Simulation summary

- TaAs(101) (I4₁md)/YVO₄(100) (I4₁/amd): r²SCAN+rVV10 shortest distance across 2.02 Å, interface dipole -0.0896 eV
- Fm-3m Al(111) on C2/m Zn2V2O7(110): r²SCAN+rVV10 shortest distance across 1.80 Å, interface dipole -1.00 eV